Computed values

Mo(110), with half a layer of O in threefold hollows (2×1), recoil ejection of Mo from the surface, kick along the outward normal to the Mo atom, which has 10 Mo-Mo and 2 Mo-O bonds to the surface and lies 1.12 Å below the highest atom, 1.12 nm² cell at 0 K, one trajectory after a recoil of 11.75 eV / r²SCAN molecular dynamics / spin moment inside the atomic spheres of the molybdenum at 10.6 fs 0.00 Bohr magnetons / spin moment inside the atomic spheres of the molybdenum at 23.12 fs 1.69 Bohr magnetons / spin moment inside the atomic spheres of the molybdenum at 36.78 fs 2.82 Bohr magnetons / spin moment inside the atomic spheres of the molybdenum at 49.12 fs 3.36 Bohr magnetons / spin moment inside the atomic spheres of the molybdenum at 65.78 fs 3.84 Bohr magnetons / spin moment inside the atomic spheres of the molybdenum at 83.78 fs 4.07 Bohr magnetons